r²SCAN+rVV10 gives a free-standing (110) slab of tetragonal (P42/nmc) HfO$_2$ with 6 cation layers (indices for (a, b, c) = (3.6, 3.6, 5.2) Å, substitutional NH on O sites, 2 per 26 Å² on each side) (remark: not checked against measurements; it may have no barrier to the lower form; only metastable) an average bond length in cation layer 1 from the surface (averaged over both surfaces) of 2.121 angstrom, an average bond length in cation layer 2 from the surface (averaged over both surfaces) of 2.149 angstrom and an average bond length in cation layer 3 from the surface (averaged over both surfaces) of 2.143 angstrom.
r²SCAN+rVV10 gives a free-standing (011) film of 8 cation layers cut from polar orthorhombic (Pca21) ZrO2 (polar axis c, at +3% biaxial strain, bare, faces named by its polarization as cut) (remark: not checked against measurements; the film left that phase as it relaxed, and what it became depends on the search) a mean bond length in cation plane 1 from the P+ surface of 2.124 angstrom, a mean bond length in cation plane 2 from the P+ surface of 2.145 angstrom, a mean bond length in cation plane 3 from the P+ surface of 2.119 angstrom, a mean bond length in cation plane 4 from the P+ surface of 2.128 angstrom, a mean bond length in cation plane 5 from the P+ surface of 2.128 angstrom and a mean bond length in cation plane 6 from the P+ surface of 2.119 angstrom.